Ag2 Hg1 S4 Sn1 (space group I4̄2m) / HSE06+D3 / calculated bandgap energy 1.1 eV [measured: Ag2 Hg1 S4 Sn1 (orthorhombic): band gap = 1.38 eV (298 K)]
Ag1 Al1 Cd2 Se4 (space group I4̄2m) / r2SCAN+rVV10 / calculated bandgap energy 1.3 eV
realgar (As₄S₄) / HSE06 hybrid DFT / calculated bandgap energy 2.5 eV [measured: band gap = 2.5 eV (realgar)]
Co12 Si7 Zr2 (space group P6̄) / r2SCAN meta-GGA / calculated bandgap energy 0.0 eV